Calculated properties

formula  symmetry  system  theory  remark  result
BaW₀.₁Mo₀.₉O₄  I4₁/a, no. 88  random solid solution  r²SCAN  -  mixing enthalpy 0.0 meV per atom; mixing enthalpy interaction parameter 0.002 eV per shared site; density 5.05 g/cm³; volume expansion relative to Vegard's rule 0.0 %
LaGa₀.₁₂₅Cu₀.₈₇₅O₃  R3̄c, no. 167  random solid solution  r²SCAN  -  mixing enthalpy 6.8 meV per atom; mixing enthalpy interaction parameter 0.310 eV per shared site; spin magnetisation per atom 0.00 μB/atom; density 7.23 g/cm³; volume expansion relative to Vegard's rule 0.1 %
V₂.₂₅Nb₀.₇₅B₂  P4/mbm, no. 127  random solid solution  r²SCAN  -  mixing enthalpy 61.5 meV per atom; mixing enthalpy interaction parameter 0.547 eV per shared site; density 6.48 g/cm³; volume expansion relative to Vegard's rule 1.0 %
Sr₁.₂₅Ca₃.₇₅Si₃  I4/mcm, no. 140  random solid solution  r²SCAN  -  mixing enthalpy 12.4 meV per atom; mixing enthalpy interaction parameter 0.105 eV per shared site; density 2.53 g/cm³; volume expansion relative to Vegard's rule 0.1 %
B₀.₀₃₁Al₀.₉₆₉P  F4̄3m, no. 216  random solid solution  r²SCAN  -  mixing enthalpy 20.8 meV per atom; mixing enthalpy interaction parameter 1.397 eV per shared site; density 2.36 g/cm³; volume expansion relative to Vegard's rule 0.0 %
Sr₂V₀.₆₂₅Sn₀.₃₇₅O₄  I4/mmm, no. 139  random solid solution  r2SCAN+U  -  mixing enthalpy 7.3 meV per atom; mixing enthalpy interaction parameter 0.219 eV per shared site; spin magnetisation per atom 0.00 μB/atom; density 5.38 g/cm³; volume expansion relative to Vegard's rule 0.1 %
Hf0.375Zr0.625SiO4  I41/amd  random alloy  r²SCAN  -  mixing enthalpy 0.2 meV per atom; mixing enthalpy interaction parameter 0.005 eV per shared site; density 5.49 g/cm³; volume expansion relative to Vegard's rule 0.0 %
Dy₀.₅Gd₁.₅O₃  Ia3̄, no. 206  random solid solution  r²SCAN  -  mixing enthalpy 1.5 meV per atom; mixing enthalpy interaction parameter 0.021 eV per shared site; net spin magnetic moment excluding Dy 4f moments 0.00 μB/atom; density 7.81 g/cm³; volume expansion relative to Vegard's rule 0.0 %
NiTaSbO6  P42/mnm  random alloy  r2SCAN+U  -  mixing enthalpy 5.0 meV per atom; mixing enthalpy interaction parameter 0.090 eV per shared site; spin magnetisation per atom 0.00 μB/atom; density 7.48 g/cm³; volume expansion relative to Vegard's rule 0.2 %
YS₀.₂₆₇N₀.₇₃₃  Fm3̄m, no. 225  random solid solution  r²SCAN  -  mixing enthalpy 65.7 meV per atom; mixing enthalpy interaction parameter 0.672 eV per shared site; density 5.47 g/cm³; volume expansion relative to Vegard's rule 0.7 %
GeSe₀.₅S₀.₅  Pnma, no. 62  random solid solution  r2SCAN+rVV10  -  mixing enthalpy 4.6 meV per atom; mixing enthalpy interaction parameter 0.037 eV per shared site; density 4.74 g/cm³; volume expansion relative to Vegard's rule 0.5 %
Cr₀.₂₅Nb₀.₇₅B₂  P6/mmm, no. 191  random solid solution  r²SCAN  -  mixing enthalpy 5.7 meV per atom; mixing enthalpy interaction parameter 0.091 eV per shared site; density 6.41 g/cm³; volume expansion relative to Vegard's rule 1.6 %
W0.65Pt0.35Se2  P63/mmc  random alloy  r2SCAN+rVV10  The cell didn't keep the structure that is given, since its atoms moved up to 1.4 Å from their sites, so its values are those of a distorted form  mixing enthalpy 13.5 meV per atom; mixing enthalpy interaction parameter 0.178 eV per shared site; density 8.64 g/cm³; volume expansion relative to Vegard's rule 6.3 %
Ni₁.₅Co₀.₅MnSn  Fm3̄m, no. 225  random solid solution  r²SCAN  -  mixing enthalpy -8.6 meV per atom; mixing enthalpy interaction parameter -0.092 eV per shared site; spin magnetisation per atom 1.26 μB/atom; density 8.86 g/cm³; volume expansion relative to Vegard's rule 0.9 %
Cu₀.₃₃₃Ni₀.₆₆₇Nb₂O₆  Pbcn, no. 60  random solid solution  r2SCAN+U  The cell didn't keep the structure that is given, since the atoms of one kind of site moved 0.08 Å together, so its values are those of a distorted form  mixing enthalpy 1.7 meV per atom; mixing enthalpy interaction parameter 0.067 eV per shared site; spin magnetisation per atom 0.19 μB/atom; density 5.62 g/cm³; volume expansion relative to Vegard's rule -0.1 %
La₂NiPt₀.₅Ti₀.₅O₆  P2₁/c, no. 14  random solid solution  r2SCAN+U  -  mixing enthalpy -0.2 meV per atom; mixing enthalpy interaction parameter -0.010 eV per shared site; spin magnetisation per atom 0.00 μB/atom; density 7.46 g/cm³; volume expansion relative to Vegard's rule 0.0 %